First-principles data

According to r2SCAN+rVV10, C12H20Cl8N2Ni3O2 (P-1) has a linear pressure coefficient of Eg of -53.9 meV/GPa, a calculated bandgap volume deformation potential αV of 1.01 eV, a calculated V(∂Eg^dir/∂V) of 1.05 eV, a volume dependence of the magnetic moment, ∂ln m/∂ln V of 0.00 and a bulk modulus under hydrostatic loading of 18.8 GPa. According to r2SCAN+rVV10, Ba₂YMnS₅ (Cmc2₁) has a linear pressure coefficient of Eg of -1.1 meV/GPa, a calculated bandgap volume deformation potential αV of 0.05 eV, a calculated V(∂Eg^dir/∂V) of -0.16 eV, a volume dependence of the magnetic moment, ∂ln m/∂ln V of -0.03 and a bulk modulus under hydrostatic loading of 43.4 GPa. At the r2SCAN+U+rVV10 level, AgCrF6 (P-1) shows a linear pressure coefficient of Eg of -19.1 meV/GPa, a calculated bandgap volume deformation potential αV of 0.74 eV, a calculated V(∂Eg^dir/∂V) of 0.48 eV, a volume dependence of the magnetic moment, ∂ln m/∂ln V of -0.12 and a bulk modulus under hydrostatic loading of 39.0 GPa. At the r2SCAN+rVV10 level, AlSiSe (R-3m) shows a linear pressure coefficient of Eg of -126 meV/GPa, a calculated bandgap volume deformation potential αV of 4.26 eV, a calculated V(∂Eg^dir/∂V) of -0.24 eV and a bulk modulus under hydrostatic loading of 33.7 GPa.